With PBE+D3(BJ), we obtain for ordered CaBr₀.₅I₁.₅ (P3m1, No. 156) a compression modulus of 14 GPa.